DFT results

WTiO4 [I41md], (110) surface, 9.5 Å film by DFT-PBEsol => average DOS within approximately ±0.2 eV of the Fermi level 0.473 states/eV per atom
CsRbAgAuSSe [P1] by DFT (r2SCAN) => enthalpy of mixing ΔH_mix from the Amm2 end members CsRbAg2SSe and CsRbAu2SSe -10.60 meV atom⁻¹
Ag3InAl2Se6 [I-4], Cd substituting for Al (site 3 of 3), 1 in 4 by r²SCAN+rVV10 (remark: doubtful: it includes the strain energy of another functional's geometry) => energy of substitution 1.87 eV
Cu3BiO4 [Pm-3n], S substituting for O, 1 in 16 by hybrid DFT (HSE06) (remark: doubtful: it includes the strain energy of another functional's geometry) => energy of substitution 1.46 eV